First-principles data

| Compound | Space group | Case | Method | Remark | Result |
|---|---|---|---|---|---|
| SrCaCo2O5 | Pmmm, orthorhombic | - | PBEsol | - | magnetization M 0.56 μB per atom |
| Hf3SnO8 | Pmm2, orthorhombic | -2% uniaxial strain along [100] | PBE | doubtful | mh* (harmonic average over directions) 1.436 m_0 |
| TaTiW5Mo | R3m, rhombohedral | - | PBEsol | - | average volume per atom 15.8 Å3/atom |
| C15 TiCo2 | Fd-3m | +3% uniaxial strain along [001], other dimensions held | optB88-vdW | doubtful: it includes the strain energy of another functional's geometry | strain energy per atom -0.023 meV per atom |
| In3P2Sb | P3m1, trigonal | -2% biaxial strain in the (0001) plane | PET-OMAD-S (machine-learned potential) | - | strain energy per atom 7.661 meV per atom; mean biaxial stress (tension positive) -2.209 GPa |
| BiInS3 | R3c, rhombohedral | - | PBEsol+D3 | - | average volume per atom 23.8 Å3/atom |
| NaAgFe2O3 | P212121 | - | r²SCAN | - | magnetization M 0.00 μB per atom |
| TiSnO4 | P63mc, hexagonal | - | PBEsol | - | cell parameter a 6.088 angstrom; c 9.933 angstrom; mass per unit volume 2.402 g/cm3; average distance from each atom to its closest neighbor 1.819 angstrom |
| RbYOSe | Pmm2, orthorhombic | - | HSE06@PBE | - | calculated Eg^dir 1.663 eV |
| CdInGaO4 | R3m, rhombohedral | - | LDA | - | calculated E_gap 0.63 eV |
| BaCaPd4P4 | I4/mmm, tetragonal | - | PBEsol | - | mean density of states in a window of roughly ±0.2 eV centred on EF 0.324 states/eV per atom |
| Sr2MnO4 | I4/mmm, tetragonal | -2% uniaxial strain along [110] | r²SCAN | doubtful | conduction-band effective mass 0.38 m_0 |